DFT results

When a substitutional iridium impurity at the aluminum site in α-Al2O3 (charge +2, spin 1, about C1 symmetry, nucleus: Al with 6 O at 1.81 to 2.04 Å, 2.89 Å from the atom with the most spin) is calculated with r²SCAN on HSE06 geometries (remark: the isotropic part lacks core polarization), the isotropic ²⁷Al hyperfine coupling a is 7.48 MHz and the axial ²⁷Al hyperfine coupling b (A∥ = a + 2b) is 1.16 MHz. When the complex formed by a substitutional silicon impurity at the aluminum site and a vacancy on the aluminum sublattice in wurtzite AlN (P6_3mc) (charge 0, spin 1, about C1 symmetry, nucleus: Al with 4 N at 1.87 to 1.89 Å, 3.79 Å from the atom with the most spin, mean of 2 alike) is calculated with DD-PBE0 on HSE06 geometries (remark: the isotropic part lacks core polarization), the isotropic ²⁷Al hyperfine coupling a is -13.9 MHz and the axial ²⁷Al hyperfine coupling b (A∥ = a + 2b) is 0.55 MHz.